DFT results

rev-vdW-DF2 predicts that WOF4(ads) → WOF3(ads) + F(ads) on WSi2(112) (tetragonal, Si termination, O precoverage 12.1 nm⁻²) (supercell area of 1.24 nm²) (remark: this method missed its lab check on clean surfaces' barriers; the barrier may be too high, as the path starts above the reactants' lowest state; the surface itself rearranges; the layer rearranges into a higher form than its reference, and a lower one may exist; may include a further rebuilding of the surface; DFT didn't follow the whole path; an earlier saddle may be higher; the clean surface's value is doubtful) has a ΔΔE_TS (covered − clean, each vs. gas phase) of 0.99 eV. rev-vdW-DF2 gives SiH3CH3(ads) → SiH2CH3(ads) + H(ads) on MoSi2(112) (tetragonal, Si termination, I precoverage 5.6 nm⁻²) (supercell area of 1.24 nm²) (remark: this method missed its lab check on clean surfaces' barriers; the barrier may be far too high, as the path may not begin at the reactant's lowest pose; the surface itself rearranges; the layer rearranges into a higher form than its reference, and a lower one may exist; the search may have missed a lower arrangement of the layer; it binds differently on the clean surface) a ΔΔE_TS (covered − clean, each vs. gas phase) of 0.71 eV. rev-vdW-DF2 predicts that the reaction Mo(CH2CHCH2)Cp(CO)2* + O* → Mo(cyclo[CCHCHCHCH])(CH2CHCH2)(CO)2* + OH* on Mo(321) precovered with 10.8 O per nm² (supercell area of 1.67 nm²) (remark: this method missed its lab check on clean surfaces' barriers; it binds differently on the clean surface; the clean surface's cell may differ in width) has a ΔΔE_TS (covered − clean, each vs. gas phase) of 4.21 eV. r2SCAN+rVV10//rev-vdW-DF2 gives the reaction H2* → 2 H* on Ni/Si-terminated NiSi(111) precovered with 1.9 (EtCp) per nm² (supercell area of 1.54 nm²) (remark: the same calculation in rev-vdW-DF2 missed its lab check on clean surfaces' barriers; the clean surface's cell may differ in width; it binds differently on the clean surface) a ΔΔE_TS (covered − clean, each vs. gas phase) of 0.09 eV. r2SCAN+rVV10//rev-vdW-DF2 predicts that the reaction N2H4* → 2 NH2* on Ru(0001) precovered with 1.3 hfac per nm² (1.59 nm² cell, hfac: hexafluoroacetylacetonate) (remark: the same calculation in rev-vdW-DF2 missed its lab check on clean surfaces' barriers; the clean surface's cell may differ in width) has a ΔΔE_TS (covered − clean, each vs. gas phase) of -0.43 eV. RPBE//rev-vdW-DF2 gives MoI dissociation (MoI* → Mo* + I*) on Mo3Si(110), Si terminated, at an Si precoverage of 11.8 per nm² (supercell area of 1.35 nm²) (remark: the barrier may be too high, as the path starts above the reactants' lowest state; the surface itself rearranges) a ΔΔE_TS (covered − clean, each vs. gas phase) of -0.86 eV. RPBE//rev-vdW-DF2 predicts that the dissociation step Al(CH3)2Cl(ad) → Al(CH3)Cl(ad) + CH3(ad) on Al/Ir-terminated IrAl(110) precovered with 15.6 × 10¹⁴ Ir atoms/cm² (supercell area of 1.02 nm²) (remark: the clean surface's value is doubtful; further bonds break past the saddle) has a ΔΔE_TS (covered − clean, each vs. gas phase) of -0.25 eV. rev-vdW-DF2 predicts that the splitting of adsorbed SiH2Cl2 into adsorbed SiHCl2 and one hydrogen adatom on Si-terminated TaSi2(10-12) with silicon predeposited at an areal density of 11.8 atoms/nm² (supercell area of 1.53 nm²) (remark: this method missed its lab check on clean surfaces' barriers; it binds differently on the clean surface) has a ΔΔE_TS (covered − clean, each vs. gas phase) of 1.08 eV. RPBE//rev-vdW-DF2 predicts that the reaction Ru(Me-amd)2(CO)2* → Ru(Me-amd)2(CO)* + CO* on Al-terminated RuAl(100) precovered with 1.9 CH3CH(CH2)CH3 per nm² (1.61 nm² cell, Me-amd: N,N'-dimethylacetamidinate) (remark: the saddle has no imaginary mode on a rigid slab; DFT didn't follow the whole path; it binds differently on the clean surface) has a ΔΔE_TS (covered − clean, each vs. gas phase) of 0.06 eV. r2SCAN+rVV10//rev-vdW-DF2 gives the reaction Al(CH3)2Cl* → Al(CH3)Cl* + CH3* on Al/Ni-terminated NiAl(110) precovered with 1.2 iPr-amd per nm² (1.64 nm² cell, iPr-amd: N,N'-diisopropylacetamidinate) (remark: the same calculation in rev-vdW-DF2 missed its lab check on clean surfaces' barriers; the barrier may be too high, as the path starts above the reactants' lowest state; the saddle has no imaginary mode on a rigid slab; the clean surface's cell may differ in width) a ΔΔE_TS (covered − clean, each vs. gas phase) of 0.19 eV. RPBE//rev-vdW-DF2 predicts that the reaction Rh(C2H4)2(acac)* → Rh(C2H4)2* + acac* on Rh(211) precovered with 7.9 O per nm² (1.78 nm² cell, acac: acetylacetonate) (remark: the barrier may be too high, as the path starts above the reactants' lowest state; the saddle has no imaginary mode on a rigid slab; the layer rearranges into a higher form than its reference, and a lower one may exist; DFT didn't follow the whole path; it binds differently on the clean surface) has a ΔΔE_TS (covered − clean, each vs. gas phase) of 2.76 eV. r2SCAN+rVV10//rev-vdW-DF2 gives the reaction Cu(P(CH3)3)(acac)* → Cu(P(CH3)3)* + acac* on Al-terminated θ-CuAl2(001) precovered with 10.9 Al per nm² (1.83 nm² cell, acac: acetylacetonate) (remark: the same calculation in rev-vdW-DF2 missed its lab check on clean surfaces' barriers; the saddle has no imaginary mode on a rigid slab; an earlier saddle may be higher; it binds differently on the clean surface; the clean surface's cell may differ in width; the clean surface's value is doubtful) a ΔΔE_TS (covered − clean, each vs. gas phase) of 0.40 eV. rev-vdW-DF2 gives the elementary step Ir(CH2CHCH2)3* → Ir(CH2CHCH2)2(CH2CCH2)* + H* on NH-covered Ir(111) with 3.7 preadsorbed NH per nm² (supercell area of 1.61 nm²) (remark: this method missed its lab check on clean surfaces' barriers; counts from the reactant's rearranged layer; the top may be too high, as its layer is in a higher form than the reactant's; the search may have missed a lower arrangement of the layer; the barrier may be too low, as DFT didn't follow the whole path; it binds differently on the clean surface) a ΔΔE_TS (covered − clean, each vs. gas phase) of 0.58 eV. optB88-vdW//rev-vdW-DF2 predicts that the decomposition of AlH(CH3)2* to AlH(CH3)* + CH3* on I-covered Al/Sc-terminated Al3Sc(111) at 5.2 I/nm² (supercell area of 1.16 nm²) (remark: the same calculation in rev-vdW-DF2 missed its lab check on clean surfaces' barriers; only an estimate, as no saddle converged; it binds differently on the clean surface) has a ΔΔE_TS (covered − clean, each vs. gas phase) of 0.84 eV. RPBE//rev-vdW-DF2 gives the reaction Co(CO)3(NO)* → Co(CO)3* + NO* on Al/Co-terminated CoAl(110) precovered with 14.3 Al per nm² (0.91 nm² cell) (remark: the surface itself rearranges; only an estimate, as no saddle converged; the clean surface's value is doubtful) a ΔΔE_TS (covered − clean, each vs. gas phase) of 0.04 eV. rev-vdW-DF2 gives the reaction Al(C2H5)* → Al* + C2H5* on Al-terminated Al3Ti(110) precovered with 10.7 C per nm² (supercell area of 1.4 nm²) (remark: this method missed its lab check on clean surfaces' barriers; the layer has a lower arrangement that the search missed; the surface itself rearranges; may include a further rebuilding of the surface) a ΔΔE_TS (covered − clean, each vs. gas phase) of -1.33 eV.